Simulation summary

Task: estimate the r²SCAN+rVV10 result for Cs2Ce2ScS6 [C2/m, no. 12].
Answer: electrons per atom (filled shells, Cs 5p) 6.0, band centre from the Fermi level (filled shells, Cs 5p) -8.87 eV, electrons per atom (filled shells, Ce 5d) 2.0, electrons per atom (filled shells, Ce 4f) 1.1, band centre from the Fermi level (filled shells, Ce 4f) -0.92 eV and electrons per atom (filled shells, Sc 3d) 1.5

Q: What does r²SCAN give for Y3Cu2Ga7 [Cmmm, no. 65]?
A: The field gradient Vzz (Cu) is -1.29 ×10²¹ V/m², the field gradient's asymmetry (Cu) is 0.55, the quadrupole coupling size (Cu) is 6.87 MHz and the highest NQR line (Cu) is 3.60 MHz.